Simulation summary

S3O4Cl6 (space group C2, #5) by r2SCAN+D4 -> formation enthalpy -0.59 eV/atom
Sr(N3)Br (space group P21/m, #11) by HSE06 -> formation enthalpy -0.75 eV/atom